## ScSeS [C2/m], absolute temperature 600 K
r²SCAN results
lattice thermal conductivity (a): 1.1 W/(m K)
lattice thermal conductivity (b): 3.9 W/(m K)
lattice thermal conductivity (c): 4.5 W/(m K)

## GaAl3P4 [P-43m], Ga 2p core level, reference: gallium, in space group 64
r²SCAN results
binding energy from the valence band top: 1116.19 eV
binding energy shift: -0.21 eV
initial state part of the shift: -0.94 eV
screening part of the shift: 0.73 eV

## MnGa2WO8 [Cmmm]
r²SCAN+U results
vibrational free energy (50 K): 74 meV/atom
vibrational free energy (100 K): 73 meV/atom
vibrational free energy (200 K): 66 meV/atom
vibrational free energy (298 K): 52 meV/atom
vibrational free energy (600 K): -25 meV/atom
vibrational free energy (1000 K): -182 meV/atom

## Ca2MgPt2 [Immm]
r²SCAN results
superconducting temperature at other mu star (0.10): 0.00 K
superconducting temperature at other mu star (0.16): 0.00 K